Computed values

Compound & Symmetry & Case & Method & Remark & Result \\
\hline
monoclinic Zr$_{3}$C$_{2}$O & C2/m, No. 12 & - & r²SCAN & - & D(E) averaged from about 0.4 eV below to about 0.4 eV above E$_{F}$ 0.261 states/eV per atom \\
tetragonal Lu$_{2}$MnSe$_{4}$ & I4$_{1}$/amd, No. 141 & zirconium substituting for lutetium, 1 in 8 & SevenNet-l3i5 (machine-learned potential) & - & substitution energy 1.07 eV \\
monoclinic ZrFe$_{4}$Al$_{8}$ & C2/m, No. 12 & - & HISS & - & D(E) averaged from about 0.4 eV below to about 0.4 eV above E$_{F}$ 0.294 states/eV per atom; spin polarisation near the Fermi level -22.46 %; maximum atom-resolved spin moment 2.600 Bohr magnetons \\
tetragonal perovskite PbVO$_{3}$ & - & nitrogen substituting for oxygen (1-fold site), 16.7% N & HSE & - & total magnetic moment per cell 0.997 Bohr magnetons; maximum atom-resolved spin moment 0.980 Bohr magnetons \\
Mn2FeGa & Fm-3m & - & GGA-PBEsol & - & stiffness matrix element C12 162.4 GPa; stiffness matrix element C44 133.1 GPa; maximum atom-resolved spin moment 2.582 Bohr magnetons; VRH Poisson's ratio 0.327 \\
LaSb & - & (110) film, about 15 Å thick & GGA-PBEsol & - & unit cell dimension a 3.393 Å; lattice parameter b 5.842 Å; mean nearest-neighbour distance 3.331 Å; vertical distance between the top and bottom atoms 11.88 Å \\
monoclinic W$_{3}$VS$_{7}$Se & Pm, No. 6 & neutral sulfur-site vacancy (site 2 of 7), 24-atom cell & vdW-DF-cx & - & D(E) averaged from about 0.4 eV below to about 0.4 eV above E$_{F}$ 0.336 states/eV per atom \\
rhombohedral Ca$_{2}$IrSi & R3m, No. 160 & neutral calcium-site vacancy (site 2 of 2), 28-atom cell & HISS & - & D(E) averaged from about 0.4 eV below to about 0.4 eV above E$_{F}$ 0.578 states/eV per atom \\
rhombohedral CuGeAsSe & R3m, No. 160 & (11$\bar{2}$0)-oriented surface, 7.9 Å film & GGA-PBEsol & - & calculated band gap 0.21 eV \\
rhombohedral TiAgAl$_{3}$ & R3m, No. 160 & - & r²SCAN & - & D(E) averaged from about 0.4 eV below to about 0.4 eV above E$_{F}$ 0.530 states/eV per atom \\
Au3In4Sb2 & P3m1 & Ni substituting for Au (next to 7 In and 1 Sb), 1 in 12 & HSE & - & substitution energy -0.03 eV \\
trigonal SnGeSe$_{3}$ & P$\bar{3}$1m, No. 162 & aluminum substituting for tin, 1 in 6 & r2SCAN+rVV10 & - & D(E) averaged from about 0.4 eV below to about 0.4 eV above E$_{F}$ 0.295 states/eV per atom \\
Ag3VSe4 & P-43m & neutral Se interstitial, 32-atom cell & OFR2 & - & calculated largest E$_{g}$ near the Fermi energy 0.430 eV; calculated HOMO-LUMO gap 0.430 eV \\
monoclinic K$_{2}$Ti$_{2}$O$_{5}$ (potassium dititanate) & C2/m, No. 12 & - & HSE & - & calculated minimum direct energy gap 5.197 eV \\
monoclinic La$_{3}$Rh$_{2}$Pt$_{7}$ & C2/m, No. 12 & neutral xenon in an interstitial position, 36-atom cell & r²SCAN & - & maximum atomic displacement in the host lattice 2.117 Å \\
RhAg2Zn5 & I4/mmm & (100) surface, 9.8 Å film & HSE & doubtful: it includes the strain energy of another functional's geometry & γ$_{surf}$ 1.10 J m⁻² \\